Within r2SCAN, Pd14Ru2CTe16 in Amm2 (no spin) is found to have a theoretical density of 8.79 g/cm³, a cohesive energy E$_c$ of 3.68 eV atom⁻¹ and a total DOS at the Fermi energy of 0.487 per eV per atom. Within r2SCAN, Fe15CoP64 in C2 is found to have a theoretical density of 4.24 g/cm³, a formation energy with respect to competing phases of 37 meV atom⁻¹ and a cohesive energy E$_c$ of 3.96 eV atom⁻¹. Within r²SCAN+rVV10, beta-lithium beryllium silicate is found to have a theoretical density of 2.74 g/cm³, a formation energy with respect to competing phases of -37 meV atom⁻¹ and a cohesive energy E$_c$ of 5.79 eV atom⁻¹. When Li2BeSiO4 (Pc) is measured, the density is 2.69 g/cm³ (liberite, from X-ray cell). Within r2SCAN, Tb2RuAl4Si2 in I4/mmm is found to have a theoretical density of 5.73 g/cm³, a formation energy with respect to competing phases of 18 meV atom⁻¹ and a total DOS at the Fermi energy of 0.37 per eV per atom. Within r²SCAN+rVV10, Ni$_2$TaTeSe in Pnma is found to have a theoretical density of 9.07 g/cm³, a formation energy with respect to competing phases of -4 meV atom⁻¹, a cohesive energy E$_c$ of 5.14 eV atom⁻¹ and a total DOS at the Fermi energy of 0.52 per eV per atom. Within r2SCAN, PbBeP$_2$ in I$\bar{4}$2d is found to have a theoretical density of 5.52 g/cm³, a formation energy with respect to competing phases of 201 meV atom⁻¹ and a cohesive energy E$_c$ of 3.45 eV atom⁻¹. Within revTPSS, Zn$_{15}$Ir in P$\bar{6}$m2 is found to have a theoretical density of 8.97 g/cm³ and a total DOS at the Fermi energy of 0.22 per eV per atom. RuTh$_3$ in Pnma was studied in r2SCAN, where its theoretical density equals 11.67 g/cm³, its formation energy with respect to competing phases equals 35 meV atom⁻¹, its cohesive energy E$_c$ equals 6.34 eV atom⁻¹ and its total DOS at the Fermi energy equals 1.01 per eV per atom. TbLiRb$_2$Cl$_6$ in Fm$\bar{3}$m was studied in r²SCAN+rVV10, where its theoretical density equals 3.37 g/cm³ and its formation energy with respect to competing phases equals 10 meV atom⁻¹. AgAsO$_3$ in P$\bar{1}$ was studied in r²SCAN+rVV10, where its theoretical density equals 5.47 g/cm³, its formation energy with respect to competing phases equals 74 meV atom⁻¹ and its cohesive energy E$_c$ equals 3.89 eV atom⁻¹. AuKCs$_2$Ge$_4$ in Pmmn was studied in r2SCAN, where its theoretical density equals 4.68 g/cm³, its formation energy with respect to competing phases equals 14 meV atom⁻¹ and its cohesive energy E$_c$ equals 2.97 eV atom⁻¹. Within r2SCAN, ilmenite-type sodium bismuthate(V) is found to have a theoretical density of 6.49 g/cm³, a formation energy with respect to competing phases of -20 meV atom⁻¹ and a cohesive energy E$_c$ of 3.65 eV atom⁻¹. Experiment gives NaBiO3 (R-3) a density of 6.5 g/cm³ (given as relative density). Within r2SCAN, CaLi$_2$ in Fd$\bar{3}$m is found to have a theoretical density of 1.05 g/cm³, a formation energy with respect to competing phases of -18 meV atom⁻¹, a cohesive energy E$_c$ of 1.77 eV atom⁻¹ and a total DOS at the Fermi energy of 0.72 per eV per atom. Within r2SCAN, Co$_9$YSi$_4$ in I4/mcm is found to have a theoretical density of 7.20 g/cm³, a formation energy with respect to competing phases of 9 meV atom⁻¹, a cohesive energy E$_c$ of 5.07 eV atom⁻¹ and a total DOS at the Fermi energy of 0.33 per eV per atom. Within r2SCAN, VTi$_2$C$_3$ in P$\bar{3}$m1 is found to have a theoretical density of 5.22 g/cm³, a formation energy with respect to competing phases of 15 meV atom⁻¹, a cohesive energy E$_c$ of 6.99 eV atom⁻¹ and a total DOS at the Fermi energy of 0.35 per eV per atom. CoPt5 in Cmmm was studied in r2SCAN, where its theoretical density equals 19.38 g/cm³, its formation energy with respect to competing phases equals -6 meV atom⁻¹, its cohesive energy E$_c$ equals 5.63 eV atom⁻¹ and its total DOS at the Fermi energy equals 0.97 per eV per atom. Rb2Cu2ThSe4 in C2/m was studied in r2SCAN, where its theoretical density equals 5.73 g/cm³, its formation energy with respect to competing phases equals 0 meV atom⁻¹ and its cohesive energy E$_c$ equals 4.13 eV atom⁻¹. cristobalite-like germanium diselenide in I$\bar{4}$2d was studied in r²SCAN+rVV10, where its theoretical density equals 4.73 g/cm³, its formation energy with respect to competing phases equals -34 meV atom⁻¹ and its cohesive energy E$_c$ equals 3.46 eV atom⁻¹. Experimentally, GeSe2 (layered, α-GeS2 type, P21/c) has a density of 4.39 g/cm³. Experimentally, GeSe2 (phase not stated) has a cohesive energy of 3.14 eV per atom (heats of formation). SnAgPd$_{14}$ in P4/mmm was studied in r2SCAN, where its theoretical density equals 11.64 g/cm³, its formation energy with respect to competing phases equals 6 meV atom⁻¹, its cohesive energy E$_c$ equals 4.11 eV atom⁻¹ and its total DOS at the Fermi energy equals 1.24 per eV per atom. Cu$_3$SbTe$_4$ in I$\bar{4}$2m was studied in HSE06+D3, where its theoretical density equals 6.44 g/cm³ and its formation energy with respect to competing phases equals 55 meV atom⁻¹. TaON (tantalum oxynitride) in C2/m was studied in r2SCAN, where its theoretical density equals 8.68 g/cm³, its formation energy with respect to competing phases equals 44 meV atom⁻¹ and its cohesive energy E$_c$ equals 7.30 eV atom⁻¹. SnNi$_{10}$P$_3$ in P$\bar{3}$m1 was studied in r2SCAN, where its theoretical density equals 8.33 g/cm³, its formation energy with respect to competing phases equals -10 meV atom⁻¹, its cohesive energy E$_c$ equals 4.71 eV atom⁻¹ and its total DOS at the Fermi energy equals 0.32 per eV per atom. InRhCa in Pnma was studied in r²SCAN+rVV10, where its theoretical density equals 6.64 g/cm³, its formation energy with respect to competing phases equals -14 meV atom⁻¹, its cohesive energy E$_c$ equals 4.16 eV atom⁻¹ and its total DOS at the Fermi energy equals 0.50 per eV per atom. Within r2SCAN, Mn$_6$LuGe$_6$ in P6/mmm is found to have a theoretical density of 8.35 g/cm³, a formation energy with respect to competing phases of 4 meV atom⁻¹, a cohesive energy E$_c$ of 3.89 eV atom⁻¹ and a total DOS at the Fermi energy of 0.24 per eV per atom.